With r²SCAN shifted to the HSE06 gap, we obtain for PtAgTlH6 (P312) a RI (long-wavelength limit) of 2.45, an ion-clamped dielectric constant of 5.99, a refractive index at a wavelength of 589 nm of 2.64, a long-wavelength Δn of 0.090, a birefringence (λ = 589 nm) of 0.132 and a direct absorption edge (α = 1 μm⁻¹) of 3.09 eV.

With r²SCAN+rVV10 shifted to the HSE06 gap, we obtain for C16H11NO (P-1) a RI (long-wavelength limit) of 2.07, an ion-clamped dielectric constant of 4.29, a refractive index at a wavelength of 589 nm of 2.32, a long-wavelength Δn of 1.274, a birefringence (λ = 589 nm) of 1.746 and a direct absorption edge (α = 1 μm⁻¹) of 2.94 eV.

With r²SCAN shifted to the HSE06 gap, we obtain for hexagonal Sc₂O₂Se (P6₃/mmc) a RI (long-wavelength limit) of 2.49, an ion-clamped dielectric constant of 6.21, a refractive index at a wavelength of 589 nm of 2.64, a long-wavelength Δn of 0.089, a birefringence (λ = 589 nm) of 0.085 and a direct absorption edge (α = 1 μm⁻¹) of 2.96 eV.

Calculations on FeAlO(PO4) (P21/c) with r²SCAN+U shifted to the HSE06 gap yield a RI (long-wavelength limit) of 1.61, an ion-clamped dielectric constant of 2.60, a refractive index at a wavelength of 589 nm of 1.63, a long-wavelength Δn of 0.024, a birefringence (λ = 589 nm) of 0.026 and an Abbe value of 59.